Computed values

With transition-state theory on r2SCAN+rVV10, we obtain for the reaction [C2H5O]* + Mo(PhEt)2 → [C2H5O]Mo(PhEt)* + PhEt (Mo(PhEt)2 = bis(ethylbenzene)molybdenum) at a full inhibitor layer of ethanol (bound by EtOH → C2H5O* + ½ H2; 6.7 per nm²) on bare W(110) (1.48 nm² cell, gas at 10 Pa) (remark: not checked against measurements; from a constrained structure, not a true saddle; its electronic state is in doubt; with estimated vibrations) a log10 of the pre-exponential factor for the reaction from the adsorbed state in s⁻¹ at 250 °C of 11.6 and a base-10 logarithm of the unimolecular rate constant from the adsorbed state in s⁻¹ at 250 °C of -41.5.

With TASK on r2SCAN geometries, we obtain for the β polymorph of Ga₂O₃ (C2/m) with 9.5×10²⁰ germanium atoms per cm³ in place of 2.5% of its gallium atoms (r2SCAN cell dimensions of the dopant-free crystal, periodic neutral dopants on 4-coordinate sites with O ligands, local point group m, spin-orbit effects excluded) (remark: not checked against measurements; another form is close in energy, and other methods may prefer it) a VBM energy of the doped crystal relative to the pristine VBM, after alignment at the host cores of -0.031 eV, a spectral weight PKm(k) of the valence band edge state of 97 %, a germanium character of the valence band edge of 0.0 %, a doping-induced conduction band edge shift (aligned at the host cores) of -0.138 eV, a Bloch spectral weight of the CB edge of 98 % and a Ge share of the CB edge of 2.9 %.